Formula  Symmetry  System  Functional  Remark  Migration energy E_m along [001] excluding zero-point energy [eV]  Migration energy E_m along [001] including r2SCAN ZPE [eV]
Ta5N6  #193  oxygen hopping between interstitial positions  PBEsol on rescaled r²SCAN geometries  not checked against measurements; the real crystal is probably full of vacancies, unlike this ideal one; a lower path may have been missed  1.81  1.76